Computed values

At the HSE06 hybrid DFT level, the (F_O–F_O) defect complex in α-quartz GeO2 (space group P3121, #152) (charge +1, spin 1/2, about C1 symmetry, nucleus: Ge with 4 O at 1.73 to 1.74 Å, 3.39 Å from the atom with the most spin) (remark: this charge is never the stable one; the isotropic part lacks core polarization) shows a principal HFCC A(⁷³Ge), smallest in magnitude of -28.8 MHz, a ⁷³Ge principal hyperfine coupling constant of intermediate magnitude of -28.9 MHz and a ⁷³Ge principal hyperfine coupling constant (largest in magnitude) of -33.7 MHz. At the r2SCAN meta-GGA level, an O atom (bonded to 3 Ga; 3.68 Å from the defect) at interstitial H (charge +1; as a hydroxyl; nearest metals Ga at 2.5 Å, Ga at 2.5 Å, Ga at 2.7 Å, Ga at 2.9 Å and Ga at 3.1 Å) in amorphous Ga2O3 (a-Ga2O3) (remark: such values missed their lab check; a learned potential made the glass) shows a C_Q (e²qQ/h) of ¹⁷O of 4.70 MHz and an EFG asymmetry parameter η of 0.73. According to r2SCAN meta-GGA, a Zn atom (neighbours O at 1.90, 1.93, 2.01 and 2.13 Å; nearest metal Ga at 2.96 Å; 6.19 Å from the defect) at an O vacancy holding one H (charge 0; as H on metal; the missing O was bonded to 1 In and 2 Ga; nearest metals Ga at 1.8 Å, Ga at 2.3 Å, Ga at 3.1 Å, In at 3.4 Å and Ga at 3.5 Å) in amorphous indium gallium zinc oxide with an atomic ratio of In:Ga:Zn = 1:2:1 (remark: not checked against measurements; a learned potential made the glass; the isotropic part lacks core polarization; this form is never the stable one in HSE06) has a contact hyperfine coupling to the Zn-67 nucleus of 12.6 MHz, a principal ⁶⁷Zn HFCC (smallest in magnitude) of 11.3 MHz, a ⁶⁷Zn hyperfine coupling Ayy (intermediate-magnitude principal value) of 12.1 MHz and a principal ⁶⁷Zn hyperfine coupling constant of largest magnitude of 14.3 MHz. At the HSE06 hybrid DFT level, the (Sc_Hf–Va_O) defect complex in monoclinic HfO2 (on the O site with 3 Hf neighbours at a mean 2.08 Å, net spin 1 μB at charge 0 and 0 μB at charge -1, in a metastable form at charge -1) shows an acceptor level (0/-) above Ev of 4.60 eV and an acceptor level (0/-) below Ec of 1.12 eV. According to PBEsol ΔSCF on r²SCAN+rVV10 geometries, a Xe atom (no bond to the surface) of reacted XeF2 (split into Xe (with no bond to the surface), CH3F (with CH3 from the slab, with no bond to the surface) and F (on Si)) on Si(111)–CH3 (one Si–CH3 bond on each surface Si) (coverage 0.87 per nm²) (remark: not checked against measurements; other products may be lower) has a Xe 3d5/2 binding energy shift relative to Xe bonded to 2 F in gas-phase XeF2 of -4.20 eV. At the G0W0 from r²SCAN + r²SCAN relaxation energies level, Ir on Al's site in Al7BN8 (space group Cm) (an ordered alloy, on the 4b site with 4 N neighbours at a mean 1.90 Å) (remark: spin-orbit coupling matters here, and is left out; less sure for a partly filled d or f shell; the host's gap may be too narrow; not converged with the cell's size; not checked against measurements) shows a double donor level (2+/+) above Ev of 1.88 eV, a double acceptor level (-/2-) above Ev of 3.68 eV and a triple acceptor level (2-/3-) above Ev of 4.42 eV. At the r²SCAN ΔSCF on r²SCAN+rVV10 geometries level, a Ti atom (in Br3Ti; bonded to 3 Br, and to 2 O of the surface) of reacted TiBr4 (split into Br3Ti (on Ir and O) and Br (on Ir)) on Ir(111) surface with a 1/4 ML (2×2) oxygen overlayer in fcc hollow sites (coverage 0.98 per nm²) (remark: its lab check passed, but had no case like this; its calibration, in a metal, may not carry over; other products may be lower; less sure for a transition metal in a compound) shows a binding energy of the Ti 2p3/2 photoemission line (zero at the Fermi level, calibrated using one measured line) of 455.35 eV. At the r²SCAN+rVV10 on r²SCAN geometries level, an extra La atom in amorphous GeO2 (charge +1, Fermi level at mid-gap, mean over cells' lowest sites) (remark: not checked against measurements; a learned potential made the glass) shows a dissolution energy relative to bulk La of -6.80 eV and a solution energy relative to a free lanthanum atom of -11.01 eV. At the HSE06 on r²SCAN+rVV10 geometries level, Ba-site-substituted BaTiO3 in the perovskite structure (1 Pb per 8 f.u.) (stress-free) (remark: not checked against measurements) shows a ΔEf w.r.t. 0.875 BaTiO3 + 0.125 PbTiO3 (both perovskite) of 17.4 meV per formula unit. According to r²SCAN on r²SCAN+rVV10 geometries, an O atom (in C2CoNO3; bonded to C; one of 2 alike) of the adsorbed product of the step Co(CO)3(NO) → Co(CO)2(NO)* + CO on β-Si3N4(0001) (6.0 NH2/nm², 6.0 NH/nm²) (coverage 0.67 per nm²) (remark: the product may have lower forms) has a ground-state q_Bader(O) of -1.18 e. At the HISS level, a Si dangling bond (backed by two C and one O) near the interface of SiO2 on 3C-SiC(001) (0.8 Å into the 3C-SiC from interface 2, total charge 0, reaction: Si• + H2 → Si-H + H) (remark: one path at one site in one model; the same calculation in HSE06 missed its lab check) shows an IS energy referenced to the separated reactants, neutral dangling bond and gas-phase H2 of 0.02 eV, a TS energy referenced to the separated reactants, neutral dangling bond and gas-phase H2 of 1.24 eV, an EFS − E(DB⁰) − E(H2, gas) of 1.05 eV and an E(separated products) − E(separated reactants) of 1.03 eV. At the rev-vdW-DF2 level, an ordered monolayer of the carboxylic acid C11H5F17O2 (R-COOH → RCOO* + ½ H2, R = 1H,1H,2H,2H-perfluorodecyl) on bare Ni(111) (2.75 molecules per nm², 1 per cell) (remark: this kind of calculation missed its lab check; such tilts were far too large) shows a tail tilt angle θ from the surface normal of 45 degrees. According to harmonic transition-state theory on optB88-vdW//rev-vdW-DF2, the reaction Mo(CH3C(CH2)(CH3)N)((CH3)3CN)* → Mo((CH3)3CN)* + CH3C(CH2)(CH3)N* on Mo/Si-terminated tetragonal MoSi2(110) (remark: the same calculation in rev-vdW-DF2 missed its lab check on barriers) has a 200 °C forward rate constant, log10(k/s⁻¹) of -2.9, a 300 °C forward rate constant, log10(k/s⁻¹) of -0.1, a 400 °C forward rate constant, log10(k/s⁻¹) of 1.9 and a common logarithm of the rate constant of the back reaction in s⁻¹ per site, at 300 °C and unit coverages of 6.0. According to r²SCAN+rVV10, acetylacetone (enol) adsorbed on α-cristobalite SiO2(101) with 4.9 NH2 per nm² (coverage 0.61 per nm², intact) (remark: not checked against measurements; the surface is metastable, as it has a lower form) has an adsorption energy (negative if bound) of -0.62 eV. At the rev-vdW-DF2 level, the reaction Hf(CH3O)(MeCp)2(CH3)* → Hf(CH3O)(MeCp)(CH3)* + (MeCp)* on Hf/N-terminated HfN(100) (remark: this method missed its lab check; only an estimate, as no saddle converged) shows a barrier height from the adsorbed reactant to the transition state of 0.37 eV and a transition-state energy referenced to the vapour-phase reactant of -1.89 eV. According to r²SCAN with HSE06 band edges, Zn_i in ordered In0.25Al0.75P (space group P-43m, #215) (an ordered alloy, with the pure elements as reservoirs) (remark: a lower state may be missing; not checked against measurements) has a defect formation enthalpy with the Fermi energy at midgap of 1.81 eV and a defect charge state q (EF at midgap) of 2 e. At the RPBE//r²SCAN+rVV10 level, the reaction AsH2C(CH3)3(g) → AsHC(CH3)3* + H* (dissociative adsorption; AsHC(CH3)3 goes to the Ga atom and H to the As atom) at two bonded surface atoms (bare Ga and bare As) on GaAs(110) clean surface (1.35 nm² cell) (remark: not checked against measurements) shows a precursor-state adsorption energy before reaction (negative = bound) of -0.07 eV and a ΔE_rxn from the separated reactants to the product of 0.13 eV. According to rev-vdW-DF2 + harmonic transition-state theory, F penetration into C49-TiSi2 through its Si-terminated (021) surface (axes a < c < b, 1.2 F atoms/nm², from its most stable site up to 2.37 Å deep to that 2.37 to 4.73 Å deep) (remark: not checked against measurements; the real surface would probably be partly covered by its own adatoms; a host atom moved far off its site; metastable, as a structure with a displaced host atom lies lower; a lower route may have been missed) has a base-10 logarithm of the rate constant in s⁻¹ at 200 °C of 1.1, a base-10 logarithm of the rate constant in s⁻¹ at 300 °C of 3.1 and a base-10 logarithm of the rate constant in s⁻¹ at 400 °C of 4.5. At the r2SCAN meta-GGA level, rhenium diffusing by the vacancy mechanism in CuAl2 (space group I4/mcm, #140) (on Al's site, paired with a vacancy of Al) shows a Bader charge of Re in the lowest-energy configuration of -1.84 e, a magnetic moment of Re in the lowest-energy state of 0 μ_B, a relaxation volume in the lowest-energy state of -8.8 Å³, a minimum Re-Al distance in the ground state of 2.51 Å and a minimum Re-Cu distance in the ground state of 2.69 Å. According to optB88-vdW on rev-vdW-DF2 geometries, an ordered monolayer of the carboxylic acid C12H22O2 (R-COOH → RCOO* + ½ H2, R = undec-10-enyl) on adsorbate-free Ag(111) surface (3.97 molecules per nm², 2 per cell) (remark: not checked against measurements; noisy by about 0.05 eV) has a work function of the surface without the monolayer of 4.81 eV. At the r2SCAN meta-GGA level, an O atom (bonded to 1 In and 2 Ga; 3.82 Å from the defect) at an O vacancy (charge +2; the missing O was bonded to 1 In and 2 Ga; nearest metals Ga at 1.8 Å, In at 1.9 Å, Ga at 2.9 Å, Ga at 3.2 Å and In at 3.7 Å) in amorphous oxide of In and Ga in the atomic ratio 1:1 (remark: such values missed their lab check; a learned potential made the glass) shows a C_Q (e²qQ/h) of ¹⁷O of 5.11 MHz and an EFG asymmetry parameter η of 0.15. At the PBEsol on r²SCAN geometries level, an extra Co atom in amorphous Ta3N5 (charge +3, Fermi level at mid-gap, mean over cells' lowest sites) (remark: not checked against measurements; a learned potential made the glass; the glass settled further in some cells) shows a dissolution energy relative to bulk Co of -1.04 eV and a solution energy relative to a free cobalt atom of -6.86 eV. At the rev-vdW-DF2 level, an ordered monolayer of the amine C18H39N (R-NH2 → RNH2*, R = octadecyl) on bare NiAl(110) (4.33 molecules per nm², 1 per cell) (remark: this kind of calculation missed its lab check; such changes were mostly too negative) shows a ΔΦ of -2.86 eV. At the DD-PBE0 on HSE06 geometries level, Au_Al in corundum (Al2O3) (charge 0, spin 1, about C3 symmetry, nucleus: O with 4 Al at 1.85 to 1.97 Å, 4.75 Å from the atom with the most spin, mean of 3 alike) shows an a_iso(¹⁷O) of -1.68 MHz, a uniaxial hyperfine constant b of the oxygen-17 nucleus (A∥ = a + 2b) of -0.79 MHz, a nuclear quadrupole coupling constant of ¹⁷O of 2.62 MHz and a spin density integrated over the atom's Voronoi cell of 0.008 electrons. According to BEEF-vdW on rev-vdW-DF2 geometries, an ordered monolayer of the thiol C11H24OS (R-SH → RS* + H*, R = 11-hydroxyundecyl, H* on a surface anion) on bare AlN(10-10) (2.59 molecules per nm², 2 per cell) (remark: this kind of calculation missed its lab check; such changes were mostly too negative) has a ΔΦ (vacuum level shift, no band bending) of -0.89 eV. According to HSE06 hybrid DFT, Ge_i in zinc-blende GaP (in the lowest form on its migration path) (remark: a rival form or path lies close; not checked against measurements) has an Ω_rel for q = +2 with EF at the valence-band maximum of 25.2 Å³ and an Ω_rel for q = +2 with EF at the conduction-band minimum of 18.8 Å³. According to r²SCAN+rVV10//rev-vdW-DF2, the reaction Al(CH3CH(CH2)CH3)3* → Al(CH3CH(CH2)CH3)2* + CH3CH(CH2)CH3* on Al-terminated RuAl(100) precovered with 1.9 CH3CH(CH2)CH3 per nm² (1.61 nm² cell) (remark: the same calculation in rev-vdW-DF2 missed its lab check on clean surfaces' barriers; the clean surface was searched harder than the layer) has a transition-state destabilization relative to the clean surface, both energies referenced to the gas (positive = less stable) of -0.08 eV. According to ωB97X-D3(BJ), gaseous Ti(HCOO)(CH3)Cp2 has a permanent electric dipole moment (μ) of 3.33 D. According to transition-state theory on ωB97M-V//r²SCAN+rVV10, the reaction O-Ti(OiPr)3* + H2O → O-Ti(OH)(OiPr)2* + iPrOH (co-reactant's ligand exchange; following O-H* + Ti(OiPr)4 → O-Ti(OiPr)3* + iPrOH; the grafted Ti is bonded to two O and one OH of the surface) on amorphous Ta2O5 with 4.7×10¹⁴ OH/cm² (1.27 nm² cell) (remark: r2SCAN+rVV10 missed its lab check on barriers; one patch of a glass that a learned potential made; the barrier may be largely the molecule's release from another site; the products lie above the transition state) has a log10 of the reaction rate per free site in s⁻¹ from the gas at 1 Torr and 100 °C of -2.2, a log10 of the reaction rate per free site in s⁻¹ from the gas at 1 Torr and 200 °C of -1.4, a log10 of the reaction rate per free site in s⁻¹ from the gas at 1 Torr and 300 °C of -0.8, a log10 of the reaction rate per free site in s⁻¹ from the gas at 1 Torr and 400 °C of -0.3, a base-10 logarithm of the rate constant (s⁻¹) at 100 °C, with the adsorbed state as the initial state of -0.2 and a base-10 logarithm of the rate constant (s⁻¹) at 200 °C, with the adsorbed state as the initial state of 2.4. At the r2SCAN meta-GGA level, the (C_i–Va_Rh) defect complex in RhSi (space group P213, #198) (in a hole beside the vacant site) shows a defect relaxation volume (216-site supercell) of 8.2 Å³, a shortest defect–Si distance of 1.77 Å, a distance from the C defect atom to the center of the vacant site of 2.25 Å and a Bader charge of the C defect atom of -1.88 e. According to HSE06 hybrid DFT, a Si atom (bonded to 2 Si at 2.32 to 2.34 Å and 1 Ge at 2.38 Å; 0.0 Å from the defect's centre; 1.0 Å into the Si0.75Ge0.25 from the interface) at a Si dangling bond (backed by two Si and one Ge) (charge 0; spin moment 1 μB; 1.0 Å into the Si0.75Ge0.25 from the interface) in a stack of nitrided SiO2 on Si0.75Ge0.25(110) with the in-plane lattice constant of Si (remark: one small model of the interface) has an IAO-derived net atomic charge q(Si) in the ground state of -0.06 e. At the rev-vdW-DF2 level, the reaction SiClI2* → SiClI* + I* on Si/Ti-terminated Ti5Si3(0001) (remark: this method missed its lab check; the program warned about an electronic state) shows a barrier height from the adsorbed reactant to the transition state of 0.60 eV.